| compound | symmetry | method | remark | result |
|---|---|---|---|---|
| In2Sr2Ba2N | No. 141 | DFT (r2SCAN) | - | plasma frequency 1.85 eV; rms Fermi velocity 2.54 ×10⁵ m/s; resistivity times mean free path 42.2 ×10⁻¹⁶ Ω m²; lowest plasma frequency 0.66 eV; highest plasma frequency 2.22 eV; resistivity times mean free path along best axis 29.9 ×10⁻¹⁶ Ω m² |
| CuGdSrSe3 | No. 62 | r2SCAN+rVV10 | - | mean Bader charge (Sr) 1.53 e; mean Bader charge (Gd) 1.83 e; mean Bader charge (Cu) 0.28 e; mean Bader charge (Se) -1.21 e |
| Tl2InPaS5 | Cmc21 | r2SCAN+rVV10 | - | volume 26.7 Å³/atom |
| NiLiN | No. 26 | DFT (r2SCAN) | - | energy above hull 188 meV/atom; cohesive energy 3.79 eV/atom; density 3.46 g/cm³ |
| W3ZnK4O12 | No. 2 | DFT (r2SCAN) | - | mean Bader basin volume (K) 20.4 Å³; mean Bader basin volume (Zn) 9.9 Å³; mean Bader basin volume (W) 11.7 Å³; mean Bader basin volume (O) 18.7 Å³ |
| Eu2B5O9Br | Pnn2 | DFT (r2SCAN) | - | mean Bader basin volume (Eu) 19.0 Å³; mean Bader basin volume (B) 1.3 Å³; mean Bader basin volume (O) 14.1 Å³; mean Bader basin volume (Br) 36.3 Å³ |
| ordered PbTe0.8S0.2 | No. 166 | r2SCAN+rVV10 | - | electron density of states mass 0.42 m_e; effective density of conduction states at 300 K 6.9e+18 per cm³; distance to the next conduction band 0.50 eV; hole mass 0.17 m_e; hole density of states mass 0.19 m_e; effective density of valence states at 300 K 2.1e+18 per cm³ |
| Na2LiVO4 | Pmn21 | DFT (r2SCAN) | - | energy above hull 21 meV/atom; cohesive energy 4.86 eV/atom; density 2.65 g/cm³ |
| FeTiP2O8 | No. 11 | r2SCAN+U | - | field gradient Vzz (Fe) 11.0 ×10²¹ V/m²; field gradient's asymmetry (Fe) 0.04; field gradient Vzz (Ti) 5.43 ×10²¹ V/m²; field gradient's asymmetry (Ti) 0.67; quadrupole coupling size (Ti) 32.4 MHz; highest NQR line (Ti) 6.62 MHz |
| HgCs2Po | No. 225 | r2SCAN+rVV10 | - | formation energy -0.85 eV/atom |
| ZnRh4Ca2Ge3 | No. 115 | DFT (r2SCAN) | - | mean Bader charge (Ca) 1.44 e; mean Bader charge (Rh) -0.82 e; mean Bader charge (Zn) 0.26 e; mean Bader charge (Ge) 0.05 e |
| NbMn2Te3 | No. 11 | DFT (r2SCAN) | With all its spins parallel, the crystal lies 45 meV per spin above this order in r2SCAN+rVV10, which is far less than in the model. So its spins don't follow the model, and none of these values can be relied on | mean spins with what they induce (Nb) 1.47 μB |
| Sn2ZnNi4Y | No. 166 | DFT (r2SCAN) | - | mean Bader charge (Y) 1.69 e; mean Bader charge (Ni) -0.53 e; mean Bader charge (Zn) 0.26 e; mean Bader charge (Sn) 0.08 e |
| Cr2AlSe4 | No. 227 | r2SCAN+SOC | - | orbital moments (spins along a, Cr) -0.007 μB; orbital moments (spins along a, Se) 0.003 μB |
| Co3FeHf2 | No. 166 | DFT (r2SCAN) | - | states at the Fermi level 0.61 per eV per atom |
| TiCoRuGe | F-43m | DFT (r2SCAN) | - | electrons per atom (filled shells, Ti 3d) 2.9; band centre from the Fermi level (filled shells, Ti 3d) -2.73 eV; electrons per atom (filled shells, Co 3d) 7.9; band centre from the Fermi level (filled shells, Co 3d) -2.45 eV; electrons per atom (filled shells, Ru 4d) 7.5; band centre from the Fermi level (filled shells, Ru 4d) -2.97 eV |